First-principles data

low-density amorphous InGaZnO4 (4.75 g/cm³), O vacancy (charge +1; the missing O was bonded to 2 In, 1 Ga and 1 Zn; nearest metals Ga at 1.9 Å, Zn at 2.4 Å, In at 2.7 Å, In at 2.8 Å and Zn at 3.4 Å) | HSE06 (remark: not checked against measurements; a learned potential made the glass) | ΔE vs. the mean of the q+1 and q−1 charge states (state q never stable if ΔE > 0) 0.39 eV